Simulation summary

According to harmonic transition-state theory on r²SCAN+rVV10//rev-vdW-DF2, the reaction SiCl3CH2CHCH2* → CH2CHCH2* + SiCl3* on Co/Si-terminated CoSi2(110) (remark: the same calculation in rev-vdW-DF2 missed its lab check on barriers; only an estimate, as no saddle converged) has a log10 of the forward rate constant in s⁻¹ (200 °C) of 0.5, a log10 of the forward rate constant in s⁻¹ (300 °C) of 2.6, a log10 of the forward rate constant in s⁻¹ (400 °C) of 4.1, a log10 of the backward rate constant in s⁻¹ (300 °C, per site at unit coverages) of -2.3 and a log10 of the reaction probability per collision from the gas (300 °C) of -3.0.

According to harmonic transition-state theory on rev-vdW-DF2, the surface reaction Al(CH3)2F_ads → Al(CH3)2_ads + F_ads on IrAl(110), Al/Ir termination (remark: this method missed its lab check on barriers) has a log10 of the forward rate constant in s⁻¹ (200 °C) of 0.8, a log10 of the forward rate constant in s⁻¹ (300 °C) of 3.0, a log10 of the forward rate constant in s⁻¹ (400 °C) of 4.5, a log10 of the backward rate constant in s⁻¹ (300 °C, per site at unit coverages) of 10.7 and a log10 of the reaction probability per collision from the gas (300 °C) of 0.0.